W substituting for Si at the (011) twin boundary in C54 TiSi2, 0.88 solute atoms per nm², with a the shortest axis and c the longest by PBEsol + Landauer transport (remark: the same calculation in r2SCAN missed its lab check on pure metals' clean boundaries; may not be converged) => additional specific resistance due to the solute 0.253 fΩ m², area-normalized resistance 1.04 fΩ m², mean electron reflectance 38.8 %, Landauer conductance divided by cross-sectional area 0.3743 ×10¹⁵ S/m²
amorphous InGaO_x (In/Ga = 3/1), In atom (bonded to 6 O at 2.09 to 2.28 Å), pristine, quenched model 1 by HSE06 on r2SCAN geometries (remark: such values missed their lab check, which had only other elements; a learned potential made the glass; the sign means little, as η is near 1) => nuclear quadrupole interaction constant C_Q(¹¹⁵In) -142 MHz
InGaZnO$_4$ in the amorphous state, 24 In atoms, pristine, quenched model 6 by r²SCAN (remark: not checked against measurements; a learned potential made the glass) => rms deviation of per-atom initial-state In 1s shifts from their mean 0.35 eV, most negative In 1s core-level binding-energy shift from the average (initial-state approximation) -0.65 eV, ΔBE_max(In 1s) (initial-state approximation, referenced to the site average) 0.82 eV
amorphous phase of In-Ga-Zn-O with 1:1:2 cation stoichiometry, O atom (of a hydroxyl; neighbours Ga at 1.91 Å (which has 4 O), Zn at 2.00 Å (4 O); H at 0.968 Å; 0.97 Å from the defect) at interstitial H (charge +1; as a hydroxyl; nearest metals Ga at 2.4 Å, Zn at 2.5 Å, Ga at 3.2 Å, In at 3.3 Å and In at 3.6 Å), 1 eV broadening, energies calibrated against the measured ZnO peak by r2SCAN with a full core hole (remark: not checked against measurements; a learned potential made the glass) => maximum cross section σ$_{max}$ of the sole O K-edge absorption peak 1.81 Mb
H-capped silicon (100)-(2×1) surface, one H on each atom of the dimers, reaction Si-H* + Ru(PhEt)(Et-chd) → Si-Ru(PhEt)(Et-chd·H)* (Ru(PhEt)(Et-chd) = (1-ethyl-1,4-cyclohexadiene)(ethylbenzene)ruthenium), 1.18 nm² surface unit cell by HSE06-D3(BJ)//r2SCAN+rVV10 (remark: r2SCAN+rVV10 missed its lab check on barriers; a lower path may exist; crowded by its periodic images) => transition-state energy relative to the adsorbed state 1.28 eV, apparent barrier (transition state vs. separated reactants) 0.49 eV
bare Mo(110) surface, MoCl5 adsorbed on a full inhibitor layer of thiophene (bound by thiophene → C4H4S*; 2.6 per nm²), 10 Pa gas pressure, 1.54 nm² cell by transition-state theory on r2SCAN+rVV10 (remark: not checked against measurements; with estimated vibrations) => log10 θ$_{eq}$ of the intact molecule at 400 °C, neglecting reactions 0.0
gas-phase dissociative electron attachment e⁻ + WF5(OEt) → WF5⁻ + OEt by PBE0-D3(BJ)//ωB97X-D3(BJ) (remark: not checked against measurements; a structure keeps a stray imaginary mode) => thermodynamic threshold energy at 0 K 1.55 eV
low-cristobalite SiO$_2$ (101) facet terminated by single silanols at 4.9/nm², C atom (in C9H23HfN2O; bonded to H, O and 2 C) of the adsorbed product of the step O-Hf(NEtMe)3* + iPrOH → O-Hf(NEtMe)2(OiPr)* + HNEtMe (earlier: Hf(NEtMe)4 binds at O-H and loses NEtMe as HNEtMe), surface coverage 0.61 nm⁻² by r2SCAN on r2SCAN+rVV10 geometries (remark: the product may have lower forms) => ground-state Bader charge of C 0.57 e, final-state partial charge on C from Bader analysis, including the charge of the core hole -0.54 e, gain in QTAIM electron population of the adsorbate due to the core hole (exaggerates the charge transfer) 0.08
gas-phase dissociation SbMe2(SMe) → SbMe2 + SMe by PBE0-D3(BJ)//ωB97X-D3(BJ) (remark: not checked against measurements) => BDE at 0 K 2.52 eV
N on O's site in amorphous In-Ga oxide (In:Ga = 2:1), charge +1, as N bonded to an O, with O bonded to Ga at 2.05 Å, In at 2.25 Å, and N bonded to Ga at 1.90 Å, In at 2.13 Å, In at 2.17 Å by r²SCAN (remark: a learned potential made the glass) => O–N distance 1.471 Å, highest harmonic vibrational frequency of the defect atoms (host fixed) 881 cm⁻¹, net Bader charge of that oxygen atom -0.88 e, net Bader charge of that nitrogen atom -0.89 e
180° domain wall parallel to (10$\bar{1}$0) in Al$_{0.741}$Mg$_{0.130}$Zr$_{0.130}$N (wurtzite, P6_3mc), inversion domain boundary of zigzag IDB* type, one randomly generated alloy arrangement with 216 sites by LDA on r2SCAN+rVV10 geometries (remark: not checked against measurements) => domain wall formation energy (DWE) 169 mJ/m², mean energy barrier for one-step propagation of a planar domain wall 323 mJ/m²
gas-phase silylation reaction SiH$_2$Cl$_2$ + SiHCl$_3$ → SiHCl$_2$SiCl$_3$ + H$_2$ by ωB97X-D3(BJ) => ΔS$_r$(T = 298 K, P = 1 bar) -37.7 J/(mol K), zero-point vibrational energy contribution to the heat of reaction -15.6 kJ mol⁻¹